Calculated properties

Compound	Space group	System	Method	Remark	Result
amorphous In2O3	-	In atom (bonded to 6 O; 3.58 Å from the defect) at interstitial H (charge -1; as H on metal; nearest metals In at 1.9 Å, In at 2.0 Å, In at 2.8 Å, In at 2.8 Å and In at 3.3 Å)	LAK on r2SCAN geometries	such values missed their lab check, which had only other elements; a learned potential made the glass; usually not the lowest form at this charge	¹¹⁵In quadrupolar coupling constant C_Q 244 MHz
interstitial H near the interface of SiO2 on Si(110)	-	5.2 Å into the amorphous SiO2 from interface 2, bonded to 1 O at charge +1, bonded to 1 Si at charge -1	HSE06	one site in one model; one charge is only metastable; a lower state of another sort isn't counted; its depth differs with its charge; this method missed its lab check; includes rebonding	ΔQ (+1/0) 4.4 amu^½ Å
gas-phase dissociative ionization e⁻ + HfCl3(Me-amd) → HfCl3 + Me-amd⁺ (rearranged) + 2 e⁻	-	Me-amd: N,N'-dimethylacetamidinato	B2GP-PLYP-D3(BJ)//ωB97X-D3(BJ)	not checked against measurements	reaction threshold energy from thermochemistry at 0 K 13.53 eV
TiO2 (anatase, 8 f.u.) with Ti partially replaced by 2 In and 1 W	-	fully optimized lattice, most stable atomic arrangement found	PBEsol	the same calculation in r2SCAN+rVV10 missed its lab check; these methods wrongly put other TiO2 phases below rutile	energy difference ΔE relative to the rutile structure -5.5 meV per formula unit
diamond cubic Si	-	Sc substitutional (Sc_Si), most favourable atomic arrangement for each defect charge	HSE06	-	ε(+/0) − Ev 0.20 eV; linear pressure coefficient of ε(+1/0) − E_VBM 50 meV/GPa; pressure coefficient of the energy separation from the (+1/0) level up to the CBM -68 meV/GPa
gas-phase dissociative ionization e⁻ + InMe(OiPr) → In(OiPr) + CH3⁺ + 2 e⁻	-	-	B2GP-PLYP-D3(BJ)//ωB97X-D3(BJ)	not checked against measurements	reaction threshold energy from thermochemistry at 0 K 10.31 eV
pristine monoclinic WO3(001)	-	etch step CH3Cl(g) → CH3 (on 1 O) + Cl (on 1 W) (CH3Cl breaking its C-Cl bond), 1.08 nm^2 surface supercell	r2SCAN+rVV10	-	ΔE_ZPE for the barrier measured from the adsorbed state -0.01 eV; zero-point vibrational energy correction to the TS energy, with separated reactants as the zero of energy 0.05 eV; ΔZPE of adsorption before reaction 0.05 eV; ZPE(product) − ZPE(separated reactants) 0.07 eV
amorphous In-Ga-Zn oxide (In:Ga:Zn = 10:1:1)	-	O atom (bonded to 4 In; 3.56 Å from the defect) at an O vacancy holding one H (charge -1; as H on metal; the missing O was bonded to 4 In; nearest metals In at 2.2 Å, In at 2.4 Å, In at 2.5 Å, In at 2.6 Å and In at 2.6 Å)	r2SCAN	such values missed their lab check; a learned potential made the glass; it may ionize in a larger cell; metals trap two of the electrons, and in HSE06 such forms are almost never as stable as charge +1	¹⁷O NMR quadrupolar coupling parameter C_Q -1.73 MHz; asymmetry parameter of the nuclear quadrupole interaction 0.71
(120) twin in C54-type TiSi2	-	a < b < c setting	r2SCAN + Landauer transport	this method missed its lab check on pure metals' clean boundaries; a lower structure may exist; may not be converged	ASR (area-specific resistance) 2.01 fΩ m²; average reflection probability R 56.0 %; Landauer conductance per unit cross-sectional area 0.2793 ×10¹⁵ S/m²
gaseous GaCl(OiPr)	-	name: chloro(isopropoxo)gallium	ωB97M-V without VV10//ωB97X-D3(BJ)	not checked against measurements	average static electronic dipole polarizability 13.5 Å3
surface-bound SiH2Cl2 on (210)-oriented TiSi (silicon termination, axial lengths b < c < a)	-	-	rev-vdW-DF2	-	nearest-neighbour Cl_ads–Ti_surf distance 2.48 Å; nearest-neighbour Si_ads–Ti_surf distance 2.51 Å; nearest-neighbour H_ads–Ti_surf distance 1.82 Å; longest Cl-Si bond length in the adsorbate 2.29 Å; longest Si-H bond length in the adsorbate 1.69 Å
H interstitial in an amorphous In-Ga mixed oxide (In:Ga = 2:1 by moles of metal)	-	q = +1, O–H group with O–In = 2.17, 2.20, 2.44 Å and H···O = 1.54 Å to the next O	r2SCAN	a learned potential made the glass; this method's wavenumbers just missed their lab check	harmonic O–H bond-stretching wavenumber 2653 cm⁻¹; O–H bond distance 1.020 Å; net atomic charge of H from Bader analysis 0.63 e
self-trapped holes (a peroxide at charge +2) in amorphous In-Ga oxide (In:Ga = 3:1)	-	on atoms within a few Å of an O site at the top of the valence band, originally bonded to Ga at 2.03 Å, In at 2.08 Å, In at 2.08 Å, Fermi level at the conduction band minimum, against the perfect film	r2SCAN	a learned potential made the glass; not checked against measurements, and a related check on crystals missed; one site in one model	E^f (q = +2) 2.18 eV
sinoite (Si2N2O)	-	N-on-O antisite defect (N_O), +1 charge state, spin-1, near-Cs symmetry	PBEsol on HSE06 geometries	such values missed their lab check; HSE06, which gave the structure, may spread the hole too far; not corrected for spin contamination	ZFS parameter D (spin-spin only) 23664 MHz; magnitude of the transverse zero-field splitting from dipolar spin-spin coupling alone 214 MHz
freestanding (110)-oriented nonpolar Pbcn ZrO2 thin film with a thickness of 4 cation layers	-	indices defined for lattice constants 5.0, 5.6, 5.2 Å, nothing adsorbed	r2SCAN+rVV10	not checked against measurements; the Pbcn crystal isn't quite a minimum; it may have no barrier to the lower form; only metastable	effective CN in cation plane 1, numbered from the surface inward and averaged over both faces 5.4; effective CN in cation plane 2, numbered from the surface inward and averaged over both faces 6.1
HfCl4 adsorbate on the W-terminated face of bare WC(0001)	-	not dissociated, surface concentration 1.14E14 cm-2	r2SCAN+rVV10	this method missed its lab check; partly dissociated, with a bond stretched by over 18%; at best metastable, as a reacted form is lower in r2SCAN+rVV10	adsorption energy E_ads (negative = exothermic) -2.61 eV
bare (110)-oriented molybdenum surface	-	surface Mo atom (bonded to 10 Mo, and to Cl of the adsorbate; level with the adsorbate-free surface's top heavy atom; one of 7 alike) beside reacted Si(nPr)Cl3 (split into C3H7Si (on Mo) and 3 × Cl (on Mo)), 0.89 nm⁻² coverage	r2SCAN on r2SCAN+rVV10 geometries	other products may be lower	initial-state Bader charge of Mo (no core hole) 0.13 e; atoms-in-molecules (AIM) charge on Mo with the core vacancy present and its charge counted -0.29 e; initial-state Mo 3d5/2 CLS range over like atoms (max − min) 0.07 eV
dissociation step *cyclo[CH2CH2CHCHCH] → *CpH + *H on the (100) surface of HfN (Hf/N-terminated)	-	-	harmonic transition-state theory on rev-vdW-DF2	this method missed its lab check on barriers; the program warned about an electronic state	log10(kf/s⁻¹) at 200 °C 2.6; log10(kf/s⁻¹) at 300 °C 4.6; log10(kf/s⁻¹) at 400 °C 5.9; log10 of the reverse rate constant in s⁻¹ at 300 °C, per site at unit coverages 3.7
B at the Rh(111)/TiN(111) coincidence interface with Ti-terminated TiN	-	one solute atom per 1.00 nm², with TiN strained -0.4% and -0.4% to fit a 16:13 surface-cell match at 13.9° rotation	RPBE	the same calculation in r2SCAN missed its lab check; an idealized interface, with no sites tried inside the TiN; the conductor would break within itself first	solute-induced change in the work of separation per solute atom in the Rice-Wang model, solute on the TiN side after fracture (negative = embrittling) 1.27 eV
gas-phase dissociation SnMe2F2 → SnMe2F + F	-	-	B2GP-PLYP-D3(BJ)//ωB97X-D3(BJ)	not checked against measurements	D_0 5.17 eV
amorphous phase of In-Ga-Zn-O with 5:1:6 cation stoichiometry	-	90 O atoms, quenched sample no. 1, free of defects	r2SCAN	not checked against measurements; a learned potential made the glass	average initial-state O 1s binding energy shift of the 6 atoms coordinated by 4 In, relative to the average over all O atoms -0.03 eV; average O 1s binding energy of the 4 atoms bound to 1 In, 1 Ga and 1 Zn relative to that of all O atoms (initial-state approximation) -0.05 eV; average O 1s binding energy of the 4 atoms bound to 1 In, 1 Ga and 2 Zn relative to that of all O atoms (initial-state approximation) 0.40 eV; mean O 1s core-level binding-energy shift in the initial-state approximation for the 14 sites coordinated by 1 In and 3 Zn, referenced to the mean of all O sites -0.04 eV; average initial-state O 1s binding energy shift of the 4 atoms coordinated by 4 Zn, relative to the average over all O atoms -0.12 eV
wurtzite GaN	P63mc	vacancy of Ga, charge 0, spin 3/2, about C3v symmetry, nucleus: Ga with 4 N at 1.94 to 1.95 Å, 4.41 Å from the atom with the most spin, mean of 6 alike	HSE06	the isotropic part lacks core polarization	gallium-69 hyperfine parameter along the principal axis of weakest coupling -2.11 MHz; intermediate-magnitude principal value of the ⁶⁹Ga hyperfine tensor -2.66 MHz; ⁶⁹Ga principal hyperfine coupling constant (largest in magnitude) -2.75 MHz
gaseous WSCl3⁻	-	triplet, anion of: trichlorosulfidotungsten	ωB97X-D3(BJ)	-	Hirshfeld spin population on each Cl atom 0.12
a C vacancy in a stack of amorphous HfO2 between Ti3AlC(001) electrodes	-	2.0 Å inside the electrode from interface 1, at a site bonded to 6 Ti, 7.2×10¹³ per cm²	r2SCAN	one site in one model; the oxide holds a little charge at the Fermi level; only its sign was checked against measurements	ΔΦe, positive for increasing effective work function 0.01 eV